Simulation summary

HSE06 gives SrCaGe (space group Pnma) a calculated smallest direct gap of 0.87 eV, a calculated density of 3.59 g/cm³ and an E_compound − E_competing phases of -31 meV/atom.
PBE gives Ca2TaN3 (space group Cmc21) a calculated smallest direct gap of 2.99 eV.
HSE06 predicts that K2PdH6 (space group Fm-3m) has a calculated smallest direct gap of 4.54 eV.
r²SCAN gives LiScGe2O6 (space group C2/c) a calculated smallest direct gap of 4.71 eV.
HSE06 predicts that BiTeI (bismuth tellurium iodide) (space group P3m1) has a calculated smallest direct gap of 1.76 eV and a calculated band-gap energy (incl. SOC) of 0.48 eV. In the lab, it shows an optical gap of 0.46 eV (E parallel to c, possibly direct transition). In the lab, BiTeI (P-3m1) shows a band gap of 0.38 eV.
HSE06 predicts that M'-type thulium orthotantalate (remark: 4f levels left out) has a calculated smallest direct gap of 6.20 eV.
r²SCAN predicts that Na5InSe4 (space group C2/c) has a calculated smallest direct gap of 2.27 eV.
r²SCAN predicts that SrFe2O4 (space group Ama2) has a calculated smallest direct gap of 2.70 eV.
HSE06 predicts that Be5(SO4)3Cl4 (space group P-4) has a calculated smallest direct gap of 7.94 eV, a calculated density of 2.36 g/cm³ and an E_compound − E_competing phases of 58 meV/atom.
HSE06 gives Cs3Ag3P2 (space group P63/mmc) a calculated smallest direct gap of 1.88 eV.
r2SCAN+U predicts that MoO(PO4) (space group Cc) has a calculated smallest direct gap of 1.84 eV.
HSE06 gives LiBeAs (space group P63mc) a calculated smallest direct gap of 2.48 eV.
r²SCAN predicts that Tl4Cu2Fe4O9 (space group C2) has a calculated smallest direct gap of 1.89 eV.
r²SCAN gives MgS2O7 (magnesium disulfate) (space group P21) a calculated smallest direct gap of 6.64 eV.
HSE06 gives CH3Br (space group Cmc21) a calculated smallest direct gap of 6.03 eV.
PBE predicts that LiH3F4 (space group R32) has a calculated smallest direct gap of 7.97 eV.